{"compound": "BeP2", "space_group": "P41212", "method": "PET-OMat-S (machine-learned potential)", "mean atomic volume [A^3/atom]": 16.4}
{"compound": "B2 C1 Rh2 Y1 (100)", "space_group": "I4/mmm", "system": "film thickness 5.6 Å", "method": "r2SCAN", "density of states N(E) averaged over approximately E_F ± 0.2 eV [states/eV per atom]": 0.352}
{"compound": "Sr-Zn-Ga compound SrZnGa", "space_group": "P63/mmc", "system": "(11-20) surface, film thickness 9.1 Å", "method": "HISS+SOC", "remark": "doubtful", "density of states N(E) averaged over approximately E_F ± 0.2 eV [states/eV per atom]": 0.693}
{"compound": "tin mercury selenide SnHgSe2", "space_group": "R3m", "system": "neutral selenium vacancy (next to 3 Hg), 28-atom supercell, referenced to the pure elements", "method": "rev-vdW-DF2", "E_f [eV]": 1.19}